{"compound": "a CuInP2S6-type monolayer of AgBiP2Se6", "system": "uniform polarization reversal at fixed lattice", "method": "LDA", "remark": "not checked against measurements", "energy barrier for polarization switching [meV per 10-atom cell]": 70.06}
{"compound": "amorphous InGaZnO4", "system": "O atom (bonded to 3 In and 1 Ga; 3.69 Å from the defect) at an O vacancy holding one H (charge -1; as H on metal; the missing O was bonded to 1 In and 2 Ga; nearest metals Ga at 1.7 Å, Ga at 1.8 Å, In at 2.4 Å, Zn at 2.8 Å and Zn at 3.2 Å)", "method": "r2SCAN", "remark": "such values missed their lab check; a learned potential made the glass; metals trap two of the electrons, and in HSE06 such forms are almost never as stable as charge +1", "¹⁷O quadrupole coupling constant (C_Q) [MHz]": 3.73, "quadrupolar asymmetry parameter ηQ": 0.13}
{"compound": "zincblende gallium monophosphide", "system": "Te-O pair (Te_{P}–O_{P}), charge +1, spin 1/2, about C1 symmetry, nucleus: Ga with 4 P at 2.36 Å, 3.87 Å from the atom with the most spin, the lower in isotropic coupling's size of 2 such", "method": "DD-PBE0 on HSE06 geometries", "remark": "this charge is never the stable one; the isotropic part lacks core polarization", "gallium-69 contact hyperfine constant [MHz]": 106, "anisotropic part (A∥ − a_iso)/2 of the ⁶⁹Ga hyperfine interaction [MHz]": 4.72}
{"compound": "α-cristobalite SiO2(101) with 4.9 single silanols per nm²", "system": "reaction O-SiHMe2* + NH3 → O-SiMe2(NH2)* + H2 (co-reactant's ligand exchange; following O-H* + SiH2Me2 → O-SiHMe2* + H2; the grafted Si is bonded to one O of the surface), 1.63 nm² cell", "method": "HSE06-D3(BJ)//r²SCAN+rVV10", "remark": "not checked against measurements", "adsorption energy prior to reaction (negative values indicate binding) [eV]": -0.74, "reaction energy after byproduct desorption, relative to the separated reactants [eV]": -0.84, "reaction energy from isolated reactants to adsorbed products (before desorption) [eV]": -0.92, "volatile by-product desorption energy [eV]": 0.08}
{"compound": "dissociation of adsorbed HCOOH into adsorbed HCOO and H on the Ir(211) surface precovered with 1.6 MeCp ligands per nm²", "system": "1.82 nm² of surface per periodic cell", "method": "harmonic transition-state theory on optB88-vdW//rev-vdW-DF2", "remark": "the same calculation in rev-vdW-DF2 missed its lab check on clean surfaces' barriers", "log10(k1/s⁻¹), forward step, T = 200 °C": 12.6, "log10(k1/s⁻¹), forward step, T = 300 °C": 12.7, "log10(k1/s⁻¹), forward step, T = 400 °C": 12.7, "log10 kb (s⁻¹ per site, unit coverages) at 300 °C": 1.8}
{"compound": "rutile MgF2", "space_group": "P42/mnm", "system": "Ir on Mg's site", "method": "HSE06", "remark": "spin-orbit coupling matters here, and is left out; less sure for a partly filled d or f shell; the host's gap may be too narrow", "trap level Et − Ev (+2/+1) [eV]": 1.80, "trap depth Ec − Et (+2/+1) [eV]": 7.67, "trap level Et − Ev (+1/0) [eV]": 5.76, "trap depth Ec − Et (+1/0) [eV]": 3.70, "trap level Et − Ev (0/-1) [eV]": 7.65, "trap depth Ec − Et (0/-1) [eV]": 1.82}
{"compound": "CH3C(C)C(C)CH3 on Ru/Si-terminated CsCl-type RuSi(110) precovered with 14.4 Si atoms per square nanometre", "system": "0.97 nm² of surface per periodic cell", "method": "r²SCAN+rVV10//rev-vdW-DF2", "remark": "the same calculation in rev-vdW-DF2 missed its lab check on clean surfaces; the surface itself rearranges; the layer rearranges into a higher form than its reference, and a lower one may exist", "E_form using CH4 gas and H2 gas as references [eV]": 6.57, "change in E_ads with respect to the pristine surface (positive = less strongly bound) [eV]": -0.29}
{"compound": "adsorbed Pb monomer on ML 1T-SnS2", "method": "r²SCAN+rVV10", "remark": "this method missed its lab check on metal adatoms", "E_ads (vs. isolated atom, negative = bound) [eV]": -2.257}
{"compound": "bare GaAs(110) surface", "system": "Si atom (in Cl5Si2; bonded to 3 Cl and Si) of reacted Si2Cl6 (split into Cl5Si2 (on As) and Cl (on Ga)), surface concentration Γ = 0.74 nm⁻²", "method": "r²SCAN+rVV10", "remark": "other products may be lower", "length of the shortest silicon–chlorine bond [angstrom]": 2.02, "largest bonded Si–Cl distance [angstrom]": 2.09, "Si–Si bond length [angstrom]": 2.37, "height z (z = 0 at the top heavy atom of the adsorbate-free surface) [angstrom]": 3.0}
{"compound": "surface reaction Rh(CH2CHCH2)(CO)2_ads → Rh(CO)2_ads + CH2CHCH2_ads on Rh(111) with an O precoverage of 7.9 × 10¹⁴ atoms/cm²", "system": "1.01 nm² of surface per periodic cell", "method": "harmonic transition-state theory on r²SCAN+rVV10//rev-vdW-DF2", "remark": "the same calculation in rev-vdW-DF2 missed its lab check on clean surfaces' barriers; the layer rearranges into a higher form than its reference, and a lower one may exist; the search may have missed a lower arrangement of the layer; DFT didn't follow the whole path; the slab's lower magnetic state isn't used; may be too fast, as any rise to the separated fragments isn't counted", "log10(k1/s⁻¹), forward step, T = 200 °C": -6.1, "log10(k1/s⁻¹), forward step, T = 300 °C": -2.9, "log10(k1/s⁻¹), forward step, T = 400 °C": -0.7, "log10 of the reactive sticking probability at 300 °C, assuming no blocking by the layer": -0.2}
{"compound": "lone Sb ad-atom on Ni(100)", "method": "RPBE", "d_min(adatom–Ni) at the lowest-energy adsorption site [angstrom]": 2.55, "adatom z coordinate at its ground-state site, with the clean surface's topmost atom at z = 0 [angstrom]": 1.83, "q_Bader at the most stable adsorption site [e]": 0.16, "adatom local spin magnetic moment, magnitude, by Hirshfeld analysis at the energetically most favorable site [μB]": 0.04}
{"compound": "RP-structured Sr4Sn3O10", "system": "zero-stress geometry, space group P21/c, axes from the ideal Ruddlesden-Popper cell, a ≤ b, one domain, T = 0 K, clamped lattice", "method": "LDA", "remark": "the Ruddlesden-Popper cell can't hold tilts that may lower it", "static κ along the a axis": 16.6, "zero-frequency dielectric constant for E ∥ b": 16.6, "static permittivity parallel to the c axis": 13.7}
{"compound": "the reaction CH2C(O)CHCHCHCH* + O* → CH2C(O)CHCHCHC* + OH* on Pt(111)", "method": "harmonic transition-state theory on optB88-vdW//rev-vdW-DF2", "remark": "the same calculation in rev-vdW-DF2 missed its lab check on barriers", "200 °C forward rate constant per site at unit coverages, log10(k/s⁻¹)": -2.1, "300 °C forward rate constant per site at unit coverages, log10(k/s⁻¹)": 0.5, "400 °C forward rate constant per site at unit coverages, log10(k/s⁻¹)": 2.3, "log10 kb (s⁻¹ per site, unit coverages) at 300 °C": 2.1}
{"compound": "free monolayer of h-BN", "system": "one impact of a neutral 25 eV H atom, incident along the normal, aimed at a point 0.1 Å from the highest B atom, on a line that passes 0.10 Å from B at the top and 1.38 Å from N at the top, slab at 0 K, depths below the host's highest atom, negative above it", "method": "r²SCAN molecular dynamics", "remark": "one trajectory, not a mean", "projectile depth at 0.1 fs [angstrom]": -2.81, "projectile depth at 1 fs [angstrom]": -2.18, "projectile depth at 2 fs [angstrom]": -1.55, "projectile depth at 2.9 fs [angstrom]": -0.92, "projectile depth at 3.8 fs [angstrom]": -0.51, "projectile depth at 4.6 fs [angstrom]": -0.72}
{"compound": "CHOH adsorbed on Ru(0001) with a precoverage of 2.0 CH2CHCHCH2 nm⁻²", "system": "1.02 nm² of surface per periodic cell", "method": "rev-vdW-DF2", "remark": "an adsorbed state may be short-lived", "total net Bader charge summed over the adsorbate atoms [e]": -0.47, "adsorbate-induced work function change [eV]": -0.14, "maximum harmonic vibrational wavenumber of the adsorbate [1/cm]": 3469}
{"compound": "clean (100)-oriented niobium surface", "system": "recoil ejection of Nb from the surface, outward kick perpendicular to the surface on the top-layer Nb that is the highest atom, 9 Nb-Nb surface bonds, 0.87 nm² supercell at 0 K", "method": "r2SCAN", "mean length of its Nb–Nb bonds with the surface prior to the kick [angstrom]": 3.05, "q(Nb) of the kicked atom (Bader partitioning, before recoil) [e]": -0.10, "pre-recoil average Bader net charge of the niobium atoms bonded to it [e]": -0.03}
{"compound": "Al(CH3)2I* → Al(CH3)2* + I* step on Al-terminated D0₂₃-ZrAl3(110)", "method": "RPBE//rev-vdW-DF2", "remark": "this method puts whole depositions too far uphill", "reaction energy for separately adsorbed reactants and products [eV]": -0.34}
{"compound": "amorphous oxide with a metal composition of In:Ga:Zn = 3:1:1", "system": "In atom (neighbours O at 2.08, 2.13, 2.19 and 2.20 Å; nearest metal Ga at 3.05 Å; 1.87 Å from the defect) with the most spin in its sphere at an O vacancy holding one H (charge 0; as H on metal; the missing O was bonded to 2 In and 1 Zn; nearest metals In at 1.9 Å, Zn at 2.0 Å, In at 2.5 Å, Ga at 3.3 Å and In at 3.5 Å)", "method": "HSE06 on r²SCAN geometries", "remark": "not checked against measurements; a learned potential made the glass; it may ionize in a larger cell; this method's Ga and In couplings were 30 to 70% too small in two measured radicals; the isotropic part lacks core polarization; this form is never the stable one in HSE06", "isotropic hyperfine constant A_iso of ¹¹⁵In [MHz]": 3869, "weakest principal hyperfine coupling to the indium-115 nucleus [MHz]": 3766, "principal ¹¹⁵In hyperfine coupling constant of intermediate magnitude [MHz]": 3767, "largest-magnitude principal value of the ¹¹⁵In hyperfine tensor [MHz]": 4074}
{"compound": "Al(C2H5)3 adsorbed on the PF3-precovered (2.9 nm⁻²), Al/Ir-terminated IrAl(110) surface", "system": "1.02 nm² of surface per periodic cell", "method": "optB88-vdW//rev-vdW-DF2", "remark": "the same calculation in rev-vdW-DF2 missed its lab check on clean surfaces; a bond is so stretched that an adsorbate may be little more than its pieces; an adsorbed state may be short-lived; it may split as it lands", "surface binding energy of the adsorbate, Eb (negative if bound) [eV]": -1.38, "change in E_ads with respect to the pristine surface (positive = less strongly bound) [eV]": 0.67}
{"compound": "intermetallic OsAl", "space_group": "Pm-3m, no. 221", "system": "unsupported nanowire of diameter 1.17 nm with its axis along [100], made, Al12Os12 per period, 24 atoms in total", "method": "RPBE on rescaled r²SCAN geometries", "remark": "not checked against measurements", "E − E_bulk per atom at 0 K [eV per atom]": 0.729, "(E − E_bulk)/A at 0 K (A the nominal surface area) [J m-2]": 2.48}
{"compound": "antipolar orthorhombic (Pbca) HfO2 with S on 3.12% of the anion sites", "system": "no external stress, supercell composition Hf32O62S2", "method": "r2SCAN", "remark": "not checked against measurements", "shortest lattice parameter of the pseudocubic cell [angstrom]": 5.034, "intermediate pseudocubic lattice parameter [angstrom]": 5.088, "largest of the three pseudocubic cell lengths [angstrom]": 5.270}
{"compound": "one Pt atom on free-standing monolayer 1H-MoS2 with one S vacancy in the upper face, at 6% biaxial tension", "method": "r²SCAN+rVV10", "remark": "this method missed its lab check", "ΔE at the most stable site, relative to an adatom on the defect-free sheet [eV]": -2.70, "energy relative to an adatom on the pristine sheet at the transition state for passing through [eV]": -0.73}
{"compound": "reaction Zr(CH3)2Cp2* → Zr(CH3)2(Cp)* + (Cp)* on Si-terminated ZrSi2(021) (axes c < a < b)", "method": "r²SCAN+rVV10//rev-vdW-DF2", "remark": "the same calculation in rev-vdW-DF2 missed its lab check; the path may rise further; only an estimate, as no saddle converged", "activation energy from the adsorbed reactant [eV]": 2.26, "apparent activation barrier, referenced to the gas-phase reactant [eV]": 0.85}
{"compound": "zincblende boron monophosphide", "system": "substitutional Pd on the B site (Pd_{B})", "method": "r2SCAN", "remark": "the spin is unsure", "unpaired-electron count n_unp at a net charge of +2": 1, "unpaired-electron count n_unp at a net charge of +1": 0.0, "unpaired-electron count n_unp at a net charge of 0": 1, "unpaired-electron count n_unp at a net charge of -1": 0.0, "μ_Pd in the PAW sphere at defect charge state q = +2 [μB]": 0.23, "μ_Pd in the PAW sphere at defect charge state q = 0 [μB]": 0.24}